Calculations on Zr4Nb2C3Bi3 in C2/c, monoclinic with DFT-r2SCAN yield a heat of formation of -0.61 eV per atom.

Calculations on NiSrP2 in Cmcm, orthorhombic with DFT-r2SCAN yield a heat of formation of -0.86 eV per atom.